{"formula": "Ba3SrO2Br4", "sg": "Cm, monoclinic", "xc": "MACE-MPA-0 (machine-learned potential)", "volume [Å³/atom]": 32.1}
{"formula": "GeSb2SeTe3", "sg": "Imm2, orthorhombic", "xc": "PET-OMat-S (machine-learned potential)", "remark": "without LO-TO splitting", "highest optical phonon frequency at Γ [cm⁻¹]": 210}
{"formula": "Sb2S3", "sg": "R-3m, rhombohedral", "case": "(0001) in-plane biaxial strain of -2.4%", "xc": "PBE+D3(BJ)", "relative change in the (0001) interplanar spacing [%]": 2.398}
{"formula": "Na2TaNbO6 (sodium tantalum niobium oxide)", "sg": "Fm-3m, cubic", "xc": "WC", "volume [Å³/atom]": 12.3}